Calculated properties

Au self-diffusion in the Σ5 (310)[001] symmetric tilt GB of fcc Au by DFT-r2SCAN (remark: this method missed its lab check; may depend on the cell's width) → V_Au migration barrier along [1-30] 0.35 eV